initially bare Al(111), then modified (added O: 3.6 per nm²), recoil ejection of O from the surface, kick along the outward normal to the O atom, which has 3 O-Al bonds to the surface and is outermost, 0.83 nm² cell at 0 K, one trajectory after a recoil of 9.299 eV; r²SCAN molecular dynamics; rise of the O (at 5.19 fs) 0.54 Å; rise of the O (at 11.05 fs) 1.07 Å; rise of the O (at 17.09 fs) 1.51 Å; rise of the O (at 26.59 fs) 2.03 Å; rise of the O (at 38.77 fs) 2.56 Å; rise of the O (at 51.27 fs) 3.00 Å
chlorinated rutile TiO2(110), with 2.6 terminal Cl and 2.6 bridging Cl per nm², recoil ejection of O from the surface, kick along the outward normal to the O atom, which has 2 O-Ti bonds to the surface and lies 1.26 Å below the highest atom, 1.15 nm² cell at 0 K, one trajectory after a recoil of 8.582 eV; r²SCAN molecular dynamics; rise of the O (at 5.53 fs) 0.53 Å; rise of the O (at 12.59 fs) 1.06 Å; rise of the O (at 22.21 fs) 1.58 Å; rise of the O (at 33.07 fs) 2.02 Å; rise of the O (at 50.27 fs) 2.53 Å